Computed values

DFT (r2SCAN) run on Li2AgSn in F-43m, (210) surface finished: surface energy = 0.87 J/m2